DFT results

Ti3Ge2Si2Se (I-4m2) by DFT (r2SCAN) => shear modulus of elasticity 88 GPa, elastic modulus 213 GPa
ZrTaC2 (R-3m) by DFT (PBEsol) => shear modulus of elasticity 208 GPa, elastic modulus 504 GPa
CsNa2TlHfO4 (Ima2) by r²SCAN+rVV10 => shear modulus of elasticity 13 GPa, elastic modulus 33 GPa
Ni3Al2Si3 (P4/nmm) by DFT (r2SCAN) => shear modulus of elasticity 86 GPa, elastic modulus 219 GPa
K6Li4Ba5Mg5H30 (R3m) by DFT (r2SCAN) => shear modulus of elasticity 23 GPa, elastic modulus 55 GPa
Ta5Ag (Cmmm) by DFT (r2SCAN) => shear modulus of elasticity 77 GPa, elastic modulus 205 GPa
Ba2V2O5 (P4/mmm) by DFT (r2SCAN) => shear modulus of elasticity 65 GPa, elastic modulus 167 GPa
SrNiO2 (P212121) by DFT (r2SCAN) => shear modulus of elasticity 37 GPa, elastic modulus 95 GPa